First-principles data

* ordered CdS<sub>0.5</sub>Te<sub>0.5</sub> (space group P3m1, no. 156): PBE+D4 lowest optical phonon at the zone centre (negative if imaginary) 27.31 cm⁻¹